First-principles data

formula, symmetry, case, theory, remark, result, measured
ZrTiFe2, P4/mmm, "(110) surface, 10.7 Å film", DFT-r2SCAN, doubtful, WF 4.2 eV, -
Rh7Pt2, P-31m, "(0001) surface, 13.2 Å film", mBEEF, -, "near-Fermi-level density of states (DOS, window half-width ≈ 0.2 eV) 1.456 states/eV per atom", -
B2 VRu, -, "Hf substitutional on vanadium (Hf_V), substituted fraction x = 1/16", AM05, doubtful: it includes the strain energy of another functional's geometry, energy of substitution -0.5 eV, -
CaAu7, Fm-3m, "neutral Ca-on-Au antisite (Ca_Au) (next to 12 Au), 32 atoms/cell", MS1, -, "near-Fermi-level density of states (DOS, window half-width ≈ 0.4 eV) 0.332 states/eV per atom", -
ZnTe, P6422, "As substitutional on Zn (As_Zn), substituted fraction x = 1/12", DFT-r2SCAN, doubtful, theoretical largest energy gap near the Fermi level 0.217 eV, "undoped ZnTe (cubic, F-43m): band gap = 2.2 eV (298 K)"
(100) HfTiS4 surface, P21, 11.6 Å slab, HSE12, -, theoretical band-gap energy 1.6 eV, -
(010) RuSnSe surface, P21/c, 9.4 Å slab, DFT-HSE06, -, WF 4.6 eV, -
(11-20) Sc2SbSe surface, P-6m2, 9.8 Å slab, DFT (LDA), -, WF 4.2 eV, -
(010) Ba2GeO2Te2 surface, P21/m, 9.6 Å slab, HSE03, -, electron affinity 3.3 eV, -
Ga4Al2N5P, Cm, "neutral Ga-site vacancy (V_Ga) (site 3 of 4), 36-atom supercell, elemental reference states", PET-OMat-S (machine-learned potential), -, defect formation energy 4.2 eV, -
(11-20) RbMgCrBr6 surface, P312, 6.6 Å slab, DFT-HSE06, -, electron affinity 5.3 eV, -
SrYZn2Ga2, P-3m1, "neutral Ga-on-Y antisite (Ga_Y), 24-atom supercell, elemental reference states", MACE-MPA-0 (machine-learned potential), -, defect formation energy 2.2 eV, -
CrAlSe3, P21/m, "2D sheet, 2-layer-thick film", DFT-HSE06, -, net magnetization 0.6 Bohr magnetons per atom, -
ScNbSi, I4/mmm, "neutral Nb-site vacancy (V_Nb), 30-atom supercell, elemental reference states", DFT-PBEsol, -, defect formation energy 2.0 eV, -
(10-10) RuCoNi2 surface, R-3m, 5.1 Å slab, DFT-PBEsol, -, theoretical band-gap energy 0.0 eV, -
orthorhombic Cu2GeSe3, Imm2, "Si substituting for Se (next to 2 Cu and 2 Ge), 1 in 15", r2SCAN+rVV10, -, energy of substitution 1.2 eV, -
Zr2AgS4, I41/amd, "Ta substitutional on Zr (Ta_Zr), substituted fraction x = 1/8", AM05, -, energy of substitution 2.0 eV, -
Ge5Si, P21/m, "(100) surface, 13.8 Å film, hydrogen-capped", DFT-HSE06, -, z_max − z_min of the non-H nuclei in the slab 12.64 Å; closest contact distance among atoms other than hydrogen 2.392 Å, -
Cs2Li3I5, C2/m, "Te substituting for I (3-fold site), 10% Te", DFT-HSE06, -, theoretical largest energy gap near the Fermi level 2.752 eV; theoretical energy gap between occupied and unoccupied states 1.591 eV; net magnetic moment of the simulation cell (spin only) 1 μ_B; largest atomic spin magnetic moment 0.528 μ_B, -
KScTe4, P4/nbm, -, DFT-PBEsol, -, heat of formation -0.8 eV atom⁻¹, -
RuNi, P3m1, "(11-20) surface, 3.9 Å film", DFT-HSE06, -, "near-Fermi-level density of states (DOS, window half-width ≈ 0.2 eV) 0.359 states/eV per atom; spin polarisation near the Fermi level 6.47 %; largest atomic spin magnetic moment 2.179 μ_B", -
La2In2Zn2TeSe5, Pm, -, DFT-r2SCAN, -, bulk modulus B 20 GPa, -
half-Heusler TiNiGe, F-43m, -, DFT-HSE06, -, vL (polycrystal) 6.557 km s⁻¹; transverse acoustic velocity vT in polycrystalline form 3.745 km s⁻¹; Debye temperature (elastic) 506.2 K, -
(11-20) Co2PdNi surface, P-6m2, 5.1 Å slab, DFT-r2SCAN, -, WF 4.4 eV, -
CaCdPH, P63mc, "Sc substitutional on Ca (Sc_Ca), substituted fraction x = 1/8", r2SCAN+SOC, doubtful, energy of substitution 1.4 eV, -
orthorhombic LaTiO3, Pnma, "Mn substituting for Ti, 1 in 8", DFT-PBEsol, "doubtful: the cells may be in different spin or electronic states, so their differences needn't come from the stated change", "near-Fermi-level density of states (DOS, window half-width ≈ 0.4 eV) 0.426 states/eV per atom", -
NiAu, -, "(001)-oriented film, about 14 Å thick, with copper in place of the outermost gold", PBEsol+DMFT, -, largest long-lived d-shell local moment in the paramagnetic state 0.360 μ_B; max. d-shell μ_inst 1.017 μ_B; quasiparticle mass enhancement factor m*/mb 2.299, -
KTaO3, Pm-3m, "Cr substituting for Ta, 12.5% Cr", TPSS, -, net magnetic moment of the simulation cell (spin only) 1 μ_B; largest atomic spin magnetic moment 0.917 μ_B, -
V6Ga2C, I4/mmm, "neutral V vacancy (14-fold site), 36-atom cell", DFT-r2SCAN, "doubtful: the average over energy may be far from the value at the Fermi level itself, and can even change the other way", "near-Fermi-level density of states (DOS, window half-width ≈ 0.4 eV) 0.738 states/eV per atom", -
(100) Fe2P surface, Pnma, 11.0 Å slab, rMS-RPBEl, doubtful: it includes the strain energy of another functional's geometry, γ_surf 1.9 J/m², -
Pt5NiGe3, Amm2, "(010) surface, 11.5 Å film", HISS, -, "near-Fermi-level density of states (DOS, window half-width ≈ 0.2 eV) 0.199 states/eV per atom", -
(100) CdZn2Te3 surface, Cmc21, 19.7 Å slab, HSEsol, -, electron affinity 3.6 eV, -